At the r2SCAN with HSE06 band edges level, a Fe_Mg center in Cs₄Mg₃H₁₀ [No. 64] (at (0, 0, 0), Wyckoff 4a) (remark: further charges may be stable) shows a zero phonon line (hole capture at charge 0) of 2.24 eV, a relaxation energy (hole capture at charge 0) of 0.68 eV, a mean phonon energy (hole capture at charge 0) of 97 meV, a classical barrier to nonradiative capture (hole capture at charge 0) of 0.89 eV, an emission peak if radiative (hole capture at charge 0) of 1.56 eV and an emission width at 300 K (hole capture at charge 0) of 0.62 eV.